Calculated properties

We ran rev-vdW-DF2 on an ordered monolayer of the carboxylic acid C19H38O2 (R-COOH → RCOO* + ½ H2, R = octadecyl) on pristine (0001) facet of Co (areal density 3.81 nm⁻², 1-molecule supercell) (remark: this kind of calculation missed its lab check) and found that its film thickness from the topmost atom of the uncoated substrate to the topmost atom of the monolayer, ignoring hydrogen is 18.5 Å. We ran HSE06 on a P vacancy near the interface of Al2O3 on In-terminated InP(001) (2.0 Å into the InP from interface 1, the upper cation-terminated (001) face of InP against Al2O3) (remark: one site in one model; shallow levels aren't counted; includes a wider rearrangement of the stack) and found that its lowest-energy charge state with the Fermi level at the InP valence band edge is 1 e and its stable charge state for the Fermi level at the InP conduction band minimum is -1 e. When the reaction SiHCl2* → SiCl2* + H* (decomposition of an adsorbed fragment; the group's H moves to a surface Si atom that is three or more bonds from its site, and its Si atom bonds to a surface Si atom that is bonded to its site) at neighbouring atoms of two dimers in one row (Si-SiHCl2 and Si-H) on otherwise bare Si(001)-(2×1) (2.36 nm² supercell) is calculated with r2SCAN+rVV10 (remark: the reference surface isn't in its lowest form; the reference surface relaxed to a lower form), the zero-point correction to the activation barrier is -0.11 eV and the ZPE(final state) − ZPE(initial state) is 0.00 eV. We ran r2SCAN molecular dynamics on one impact of a neutral 50 eV Ar atom on pristine molybdenum (110) surface (incident angle 55° (0° = normal), undeflected path 1.28 Å from one Mo and 1.59 Å from a second, both in the top layer, sample at 0 K, depths referenced to the topmost host atom, negative outward) (remark: one trajectory, not a mean) and found that its ΔE_pot(t = 104.7 fs) is 5.79 eV and its ΔE_pot(t = 146.3 fs) is 4.47 eV.